Task: estimate the GGA-PBEsol result for Pd diffusion within the Σ5 symmetric tilt grain boundary with (310) boundary plane and [001] tilt axis in fcc Cu (remark: the same calculation in r2SCAN missed its lab check).
Answer: ΔE_seg (reference: most stable solute site in bulk Cu, negative = segregation favored) -0.46 eV